With r2SCAN+U, we obtain for Mg₃V₅O₈ in C222 a D_calc of 4.81 g cm⁻³.